| Crystal | Symmetry | Theory | Result |
|---|---|---|---|
| Hg₄Pb₂Se₃S₃ | No. 1 | r²SCAN | volume 29.5 Å³ per atom |
| InAlLa₂Ba₄O₂ | No. 139 | PBEsol | bulk modulus 45 GPa |